At the DFT (r2SCAN) level, the Ni-Cl pair (Ni on Cu's site and Cl on Cu's site) in Cu (Fm-3m) (108-site supercell, 3.72 Å apart, on lattice sites 3.57 Å apart, sharing 4 host neighbours) shows a d_min(Cl-Cu) of 2.55 Å and a displacement of Cl from the ideal lattice site of 0.12 Å.